Computed values

In₃Ga₃N₅As (space group Cm), O substituting for N (O_{N}) (site 4 of 5), 1-in-15 replacement | HSE06 | electronic density of states near the Fermi level (within about 0.4 eV) 0.039 states/eV per atom